{"formula": "Ga4SnO8", "sg": "C2/m", "xc": "DFT-HSE06", "lattice thermal conductivity along a at 300 K by the Boltzmann equation in HSE06 [W/(m K)]": 8.48, "lattice thermal conductivity along b at 300 K by the Boltzmann equation in HSE06 [W/(m K)]": 19.51, "lattice thermal conductivity along c at 300 K by the Boltzmann equation in HSE06 [W/(m K)]": 11.37, "free path beyond which half of the heat is carried at 300 K by the Boltzmann equation in HSE06 [nm]": 51.8, "mean lattice thermal conductivity with one isotope of each element at 300 K by the Boltzmann equation in HSE06 [W/(m K)]": 13.35, "share of the heat-carrying phonons' scattering that is by four-phonon collisions at 300 K by the Boltzmann equation in HSE06 [%]": 5.0}
{"formula": "Mg6B14O25NI", "sg": "F23", "case": "spin-restricted", "xc": "r2SCAN+U", "formation energy [eV/atom]": -2.69}
{"formula": "Ni2FeS3", "sg": "P-62m", "xc": "DFT-r2SCAN", "density [g/cm³]": 5.19, "energy above competing phases [meV/atom]": 19, "cohesive energy [eV/atom]": 4.29}
{"formula": "ZnWN2", "sg": "R3m", "case": "(0001)-oriented surface", "xc": "DFT-r2SCAN", "surface energy [J/m2]": 1.79}
{"formula": "TiV2Mo6", "sg": "P-31m", "case": "(10-10)-oriented surface", "xc": "DFT-r2SCAN", "surface energy [J/m2]": 2.85}
{"formula": "Al3Ti4Ta2NbO20", "sg": "C2/m", "xc": "DFT-r2SCAN", "shear modulus [GPa]": 77, "Young's modulus [GPa]": 204}
{"formula": "MgSnP2", "sg": "I-42d", "case": "wavelength: 470, thickness: 500, diameter: 20, bias: 1.2, gap: HSE06, bands: semilocal, shift: -0.2", "xc": "HSE06, with r2SCAN's spin-orbit correction and a shift set by hand", "remark": "with an input set by hand", "theoretical band gap in the photodiode [eV]": 1.89}
{"formula": "CrCoB8", "sg": "P2/m", "xc": "DFT-r2SCAN", "net magnetic moment [μB/atom]": 0.00}